When an O-vacancy center near the dielectric/semiconductor interface of HfO2/SiO2/s-Si0.75Ge0.25(001) (strained to Si) (0.3 Å into the Si0.75Ge0.25 from interface 1, the upper (001) face of Si0.75Ge0.25 against SiO2, total charge 0, reaction: Si-Si + H2S → Si-SH + H-Si) is calculated with HISS (remark: one path at one site in one model; an end point may not be fully relaxed; the path dips below its end; not checked against measurements), the ΔE_rxn is 1.47 eV.
We ran HSE06 on a dangling bond on an As atom back-bonded to two Ga atoms close to the As-terminated GaAs(001)/Al2O3 interface (0.7 Å into the GaAs from interface 1, the upper As-terminated (001) face of GaAs against Al2O3, total charge 0, reaction: As-H + H′2 → As-H′ + HH′) (remark: one path at one site in one model; an end point may not be fully relaxed; the path dips below its start; not checked against measurements) and found that its ΔE_rxn is -0.02 eV.
We ran r2SCAN+rVV10 on a Si dangling bond (backed by three Si) near the interface of HfO2 on Si(001) (0.7 Å into the Si from interface 2, the lower (001) face of Si against HfO2, total charge 0, reaction: Si-H + NH3 → Si-NH2 + H2) (remark: one path at one site in one model; an end point may not be fully relaxed; the products have a lower arrangement; not checked against measurements) and found that its ΔE_rxn is 0.02 eV.
When an O vacancy near the interface of SiO2 on the polar faces of GaN (3.0 Å into the amorphous SiO2 from interface 1, the Ga face, (0001), of GaN against SiO2, total charge 0, reaction: among the atoms of Si-Si + HF, a step that breaks Ga-F, Si-Si and O-H and forms Ga-H, Si-F and Si-F) is calculated with HISS (remark: one path at one site in one model; not checked against measurements), the ΔE_rxn is -1.25 eV.
When an ordinary bond between two Si atoms near the boundary between SiO2 and Si0.5Ge0.5(001) epitaxially strained to Si (1.6 Å into the Si0.5Ge0.5 from interface 1, total charge 0, reaction: Si-Si + HCl → Si-Cl + H-Si) is calculated with HISS (remark: one path at one site in one model; not checked against measurements), the ΔE_rxn is 0.51 eV.
When an As DB [one Al, one Ga, one In back-bonded] near the Al2O3/As-terminated In0.5Ga0.5As(001) interface (1.1 Å into the In0.5Ga0.5As from interface 1, the upper As-terminated (001) face of In0.5Ga0.5As against Al2O3, total charge 0, reaction: As-H + H2O → As-OH + H2) is calculated with RPBE (remark: one path at one site in one model; an end point may not be fully relaxed; may include a change elsewhere in the stack; the path dips below its end; not checked against measurements), the ΔE_rxn is 0.98 eV.
We ran HISS on a regular O atom near the interface of SiO2 on Si0.75Ge0.25(001) strained to Si (0.5 Å into the amorphous SiO2 from interface 2, total charge +1, reaction: H in a bond of the channel → H on the interface's O) (remark: one path at one site in one model; an end point may not be fully relaxed; the reactants have a lower arrangement; not checked against measurements) and found that its ΔE_rxn is 0.16 eV.